A Si dangling bond (backed by two Si and one Ge, a model of the Pb1 centre) near the interface of SiO2 on strained Si0.75Ge0.25(001), lattice-matched in-plane to Si (1.0 Å into the Si0.75Ge0.25 from interface 1, total charge 0, reaction: Si-H + H′2 → Si-H′ + HH′) was studied in r2SCAN+rVV10 (remark: one path at one site in one model; the same calculation in HSE06 missed its lab check), where its Ea,fwd equals 2.52 eV, its back-reaction barrier, Eb,rev equals 2.66 eV and its energy of reaction (final minus initial state) equals -0.14 eV.
the gas-phase reaction Ta(OtBu)5 + HF → TaF(OtBu)4 + tBuOH was studied in ωB97M(2)//PBE0-D3(BJ) (remark: not checked against measurements), where its reaction enthalpy at 298 K equals -50.7 kJ/mol.
Within r2SCAN+rVV10, SiH4 on a TiN(111) slab whose next N layer is fully exchanged for O (molecularly adsorbed at 1.08 per nm²) (remark: an idealized termination) is found to have an E_def(surface) of 0.00 eV, an E_def(adsorbate) of 0.00 eV, an interaction energy between the deformed adsorbate and the deformed surface of -0.21 eV, a ΔEc,nl on adsorption (nonlocal dispersion term) of -0.15 eV, a ΔZPVE upon adsorption of 0.03 eV and a highest harmonic wavenumber of the adsorbate of 2234 cm^-1.
thermal ALD of Rh on Rh(111) using Rh(EtCp)(COD) followed by H2 (doses: 10 Pa for 2 s then 100 Pa for 10 s, with 5 s purges, cod: 1,5-cyclooctadiene) was studied in a mean-field microkinetic model on r2SCAN+rVV10//rev-vdW-DF2 (worse than guessing on published processes) (remark: this model missed its lab check; the model has no sink for the precursor's carbon, so any that stays limits growth; the slab's lower magnetic state isn't used; near this end, the cycles swing, perhaps falsely, and their mean is taken), where its ALD window lower temperature limit, 50–400 °C scan equals 300 °C.
Within ωB97M-V//ωB97X-D3(BJ) (ωB97X-V for some structures), the product complex of the gas-phase abstraction ReF6 + H → ReF5 + HF (triplet) (remark: not checked against measurements; strong spin-orbit coupling is left out) is found to have an enthalpy relative to the separated reactants at 298 K of -250.5 kJ/mol.
N interstitial at the perfect 60° dislocation in elemental silicon (space group Fd-3m, no. 227) (Burgers vector 1/2⟨110⟩, line along ⟨110⟩, glide plane (111), core structure: glide set, with a 5/7 ring and its core atoms paired along the line, one defect per 15.4 Å of line) was studied in dielectric-dependent r2SCAN hybrid on r2SCAN geometries (remark: the same calculation in r2SCAN missed its lab check), where its dislocation binding energy of the defect with charge 0, positive if attractive equals 1.99 eV.
Within r2SCAN+rVV10, layered hexagonal phase of GaN with a scandium cation fraction of 66.7%, constrained to stay flat (unstressed, disorder represented by a single Sc32Ga16N48 quasirandom cell) is found to have an effective coordination number around Sc of 4.8, an average bond length of Sc of 2.147 Å, an effective coordination number around Ga of 4.3, an average bond length of Ga of 2.042 Å, an effective coordination number around N of 4.6 and an average bond length of N of 2.111 Å.
Within r²SCAN, an added Cd atom in a-SiCN:H (H content 39 at.%) (average of the lowest-energy sites of the cells) (remark: not checked against measurements; the glass is a bond-switching model) is found to have a transition level (0/2+) above Ev of 0.70 eV.
COOH adsorbed on θ-CuAl2(001) with Al termination was studied in optB88-vdW//rev-vdW-DF2 (remark: the same calculation in rev-vdW-DF2 missed its lab check), where its energy of formation from H2O(g), CH4(g) and H2(g) equals 0.98 eV.
Y on In's site in bixbyite In2O3 (space group Ia-3) (C2-symmetric In site, neutral) was studied in r2SCAN + T-matrix and Boltzmann transport (remark: this method missed its lab check), where its κph (T = 300 K, n_def = 1 × 10¹⁷ cm⁻³) equals 13.4 W/mK, its κ_lat(300 K) at a defect concentration of 1×10¹⁸ cm⁻³ equals 13.4 W/mK, its κph (T = 300 K, n_def = 1 × 10¹⁹ cm⁻³) equals 13.4 W/mK, its phononic thermal conductivity at 300 K with 1 × 10²⁰ defects per cubic centimeter equals 13.3 W/mK and its lattice part of the thermal conductivity at 300 K with 1 × 10²¹ defects per cm³ equals 12.0 W/mK.
an isolated slab with 6 metal-atom layers built from bulk ferroelectric Pca21 ZrO2 in the (010) orientation (c as the polar axis, 2 O removed from each side per 27 Å² cell, 2 F added for every O removed) was studied in HSE06 on r2SCAN+rVV10 geometries (remark: this method missed its lab check; it may have no barrier to the lower form; only metastable; the k-mesh can miss a band edge), where its ionisation energy I from bulk Ev at the face with higher E_vac equals 10.66 eV and its ionisation energy from the bulk band edge (face with the lower vacuum level) equals 8.71 eV.
the gas-phase dissociative ionization e⁻ + BH(NH3) → BH⁺ + NH3 + 2 e⁻ was studied in B2GP-PLYP-D3(BJ)//ωB97X-D3(BJ) (remark: not checked against measurements; a ground state's spin is unsure), where its thermodynamic threshold energy at 0 K equals 10.17 eV.
Within r2SCAN on r2SCAN+rVV10 geometries, an O atom (in C4H12NO3Si; bonded to C and O) of the adsorbed product of the step O-SiMe2(NMe2)* + O3 → O-SiMe2(NMeCH2-OOOH)* (earlier: SiMe2(NMe2)2 binds at O-H and loses NMe2 as HNMe2) on α-cristobalite SiO2(101) with 4.9 single silanols per nm² (coverage 0.61 per nm²) (remark: the product may have lower forms; less sure, as electrons probably drifted into a level that the hole pulls down) is found to have a QTAIM charge of O in the presence of the core hole, including the hole's charge of -0.34 e and a change in adsorbate Bader electron population from the ground state to the core-hole state (overestimates electron transfer) of 0.11.
HF + InCl2(NH2)(H2O) → NH3 + InFCl2(H2O) (in water) (undissociated solutes at 1 mol L⁻¹ in pure water, no explicit solvent molecules) was studied in ωB97M-V/C-PCM//B3LYP-D4 (remark: checked against only a few measurements), where its reaction Gibbs energy ΔrG at 25 °C equals 15.5 kJ/mol.
A C atom (in C9H9O3Ru; bonded to 2 H and C, and to Pt of the surface) of the adsorbed product of the step Ru(dmbd)(CO)3 → C9H9O3Ru* + H* (Ru(dmbd)(CO)3 dissociates at a C-H bond of one of the diene's methyls; dmbd = 2,3-dimethylbutadiene) on bare (111)-oriented platinum surface (surface coverage 0.94 nm⁻²) was studied in r2SCAN on r2SCAN+rVV10 geometries (remark: the program warned about the relaxation's electronic state; the product may have lower forms), where its ground-state Bader charge of C equals -0.06 e, its QTAIM charge of C in the presence of the core hole, including the hole's charge equals -1.05 e and its change in adsorbate Bader electron population from the ground state to the core-hole state (overestimates electron transfer) equals 0.87.
Within ωB97M-V//ωB97X-D3(BJ), dissociative electron attachment to gas-phase Ir(SiH3)(CO) forming SiH3⁻ and Ir(CO) (remark: not checked against measurements; includes a large, rough spin-orbit shift) is found to have a thermodynamic threshold energy at 0 K of 1.27 eV.